* Ge2HoPt7 in I4/mmm: isotropic Eliashberg theory in r2SCAN r2SCAN-based critical temperature within the isotropic Migdal–Eliashberg formalism 0.0 K
* C6Hf5V in C2/m: isotropic Eliashberg theory in r2SCAN r2SCAN-based critical temperature within the isotropic Migdal–Eliashberg formalism 5.3 K
* Zr3Mo3GeC5 in R3m: isotropic Eliashberg theory in r2SCAN r2SCAN-based critical temperature within the isotropic Migdal–Eliashberg formalism 22.5 K
* B2 LaMg: isotropic Eliashberg theory in r2SCAN r2SCAN-based critical temperature within the isotropic Migdal–Eliashberg formalism 1.7 K
* AuBa6Ir in Fdd2: isotropic Eliashberg theory in r2SCAN r2SCAN-based critical temperature within the isotropic Migdal–Eliashberg formalism 0.0 K
* Ac3Bi4Th in Pm-3m: isotropic Eliashberg theory in r2SCAN r2SCAN-based critical temperature within the isotropic Migdal–Eliashberg formalism 0.0 K
* BN2Ti4 in Cmcm: isotropic Eliashberg theory in r2SCAN r2SCAN-based critical temperature within the isotropic Migdal–Eliashberg formalism 0.0 K
* C2Mo2Ti in P-3m1: isotropic Eliashberg theory in r2SCAN r2SCAN-based critical temperature within the isotropic Migdal–Eliashberg formalism 1.0 K
* AsSiV6 in F4132: isotropic Eliashberg theory in r2SCAN r2SCAN-based critical temperature within the isotropic Migdal–Eliashberg formalism 16.3 K
* BeCo3Si4 in C2/m: isotropic Eliashberg theory in r2SCAN r2SCAN-based critical temperature within the isotropic Migdal–Eliashberg formalism 2.1 K
* S6TaTi3 in R-3: isotropic Eliashberg theory in r2SCAN r2SCAN-based critical temperature within the isotropic Migdal–Eliashberg formalism 7.2 K
* B4NTi5Zn in Pmmm: isotropic Eliashberg theory in r2SCAN r2SCAN-based critical temperature within the isotropic Migdal–Eliashberg formalism 0.0 K
* AlBe9Co2 in P-4m2: isotropic Eliashberg theory in r2SCAN r2SCAN-based critical temperature within the isotropic Migdal–Eliashberg formalism 0.0 K
* KN6Zr5 in P-3m1: isotropic Eliashberg theory in r2SCAN r2SCAN-based critical temperature within the isotropic Migdal–Eliashberg formalism 13.4 K
* BSTa in P-3m1: isotropic Eliashberg theory in r2SCAN r2SCAN-based critical temperature within the isotropic Migdal–Eliashberg formalism 0.0 K
* V2Cr2SiB6 in Cmmm: isotropic Eliashberg theory in r2SCAN r2SCAN-based critical temperature within the isotropic Migdal–Eliashberg formalism 0.0 K